Computed values

formula  symmetry  theory  result
Co8RuS8  Fm-3m  r²SCAN  states at the Fermi level per eV per atom of its element (Co 3d) 0.53; states at the Fermi level per eV per atom of its element (Ru 4d) 0.055; states at the Fermi level per eV per atom of its element (S 3p) 0.10
TiMnPt2Ga2  P-3m1, trigonal  r²SCAN  states at the Fermi level per eV per atom of its element (Ti 3d) 0.86; states at the Fermi level per eV per atom of its element (Mn 3d) 0.30; states at the Fermi level per eV per atom of its element (Pt 5d) 0.21; states at the Fermi level per eV per atom of its element (Ga 4s) 0.037; states at the Fermi level per eV per atom of its element (Ga 4p) 0.26
LaNiZn  P-62m, hexagonal  r²SCAN  states at the Fermi level per eV per atom of its element (La 5d) 0.91; states at the Fermi level per eV per atom of its element (La 4f) 0.13; states at the Fermi level per eV per atom of its element (Ni 3d) 0.39; states at the Fermi level per eV per atom of its element (Zn 3d) 0.009
Ti3Ta  Pmm2, orthorhombic  r²SCAN  states at the Fermi level per eV per atom of its element (Ti 3d) 1.08; states at the Fermi level per eV per atom of its element (Ta 5d) 0.82
SrGa3Al  I4mm, tetragonal  r²SCAN  states at the Fermi level per eV per atom of its element (Sr 4d) 0.15; states at the Fermi level per eV per atom of its element (Ga 4s) 0.042; states at the Fermi level per eV per atom of its element (Ga 4p) 0.16; states at the Fermi level per eV per atom of its element (Al 3p) 0.19
Ca3Pd4Zn4  Immm, orthorhombic  r²SCAN  states at the Fermi level per eV per atom of its element (Ca 3d) 0.33; states at the Fermi level per eV per atom of its element (Pd 4d) 0.14; states at the Fermi level per eV per atom of its element (Zn 3d) 0.007
PrNiGa2  Cmmm, orthorhombic  r²SCAN  states at the Fermi level per eV per atom of its element (Pr 5d) 0.80; states at the Fermi level per eV per atom of its element (Ni 3d) 0.53; states at the Fermi level per eV per atom of its element (Ga 4s) 0.020; states at the Fermi level per eV per atom of its element (Ga 4p) 0.44
La3Al2Ge2  Immm, orthorhombic  r²SCAN  states at the Fermi level per eV per atom of its element (La 5d) 0.61; states at the Fermi level per eV per atom of its element (La 4f) 0.048; states at the Fermi level per eV per atom of its element (Al 3p) 0.22; states at the Fermi level per eV per atom of its element (Ge 4s) 0.008; states at the Fermi level per eV per atom of its element (Ge 4p) 0.080